Simulation summary

- Ni$_4$PdCo (Cm, No. 8), point defect $\mathrm{Fe_{Ni}}$ (site 1 of 4), 1 out of 24: r2SCAN meta-GGA lattice constant a 10.89 Å, lattice parameter b 2.549 Å, unit-cell edge length c 5.082 Å, mean distance between the dopant and its 12 nearest neighbours 2.541 Å, change in cell volume per atom 0.370 %
- D022 NbPd3 (I4/mmm), Zr substituting for Pd (site 1 of 2), 1 in 27: r2SCAN-L (remark: doubtful: it includes the strain energy of another functional's geometry) ΔE$_{sub}$ 0.5 eV
- GaCoZr$_4$ (P4/mcc, No. 124), neutral point defect $\mathrm{Ga_{Co}}$, 24-atom simulation cell: GGA-PBEsol average DOS within approximately ±0.4 eV of the Fermi level 1.210 states/eV per atom
- NiFeSe$_4$ (P2$_1$/c, No. 14), (001)-oriented surface, film thickness 11.5 Å: GGA-PBEsol mean nearest-neighbour distance 2.328 Å, separation of the film's two opposite outermost atomic planes 10.18 Å, minimum interatomic distance 2.232 Å
- Co$_3$IrSc$_2$ (R-3m, No. 166), neutral point defect $\mathrm{V_{Sc}}$, 24-atom simulation cell: PBEsol+SOC average DOS within approximately ±0.4 eV of the Fermi level 1.212 states/eV per atom, total magnetization of the cell 7.928 Bohr magnetons, maximum spin magnetic moment on a single atom 0.762 Bohr magnetons, maximum absolute m$_{orb}$ over all atomic sites 0.060 Bohr magnetons
- ordered Hf$_{0.25}$Zr$_{0.75}$P (Pm-3m, No. 221), point defect $\mathrm{As_{P}}$ (next to 2 Hf and 4 Zr), 1 out of 16: r2SCAN meta-GGA average DOS within approximately ±0.4 eV of the Fermi level 0.435 states/eV per atom
- LaRhAgGa2 (Cmme), Au substituting for Ag, 1 in 6: r2SCAN meta-GGA average DOS within approximately ±0.4 eV of the Fermi level 0.496 states/eV per atom
- ordered Si$_{0.5}$Ge$_{0.25}$Sn$_{0.25}$ (Ama2, No. 40): GGA-PBEsol volume per atom 24 Å3/atom
- ordered Mg$_{0.5}$Hg$_{0.5}$I (R-3m, No. 166), (11-20)-oriented surface, film thickness 6.1 Å: sX-LDA electron affinity 3.1 eV
- PtRhGe$_2$ (Pmn2$_1$, No. 31), (010)-oriented surface, film thickness 16.6 Å: GGA-PBEsol workfunction 4.8 eV
- NiCo$_8$Pd$_2$ (C2/m, No. 12): EAM (force field) volume per atom 12 Å3/atom
- Ni$_2$TiTe$_3$ (P2$_1$/m, No. 11), neutral point defect $\mathrm{Ti_{Ni}}$ (8-fold site), 24-atom simulation cell: r2SCAN+rVV10 average DOS within approximately ±0.4 eV of the Fermi level 0.578 states/eV per atom
- rhombohedral Sb, point defect $\mathrm{Li_{Sb}}$, 1 out of 32: GGA-PBEsol ΔE$_{sub}$ 0.0 eV
- CdSrBaAs$_2$ (Cmc2$_1$, No. 36), (100)-oriented surface, film thickness 9.0 Å: TM theoretical bandgap 0.7 eV
- Pt3Pd2Cu (P-3m1), (10-10) surface, 7.1 Å film: r2SCAN meta-GGA average DOS within approximately ±0.2 eV of the Fermi level 1.436 states/eV per atom
- Lu4Te3O4 (C2/m): GGA-PBEsol n(193 nm) 2.219, extinction coefficient κ (λ = 193 nm) 1.780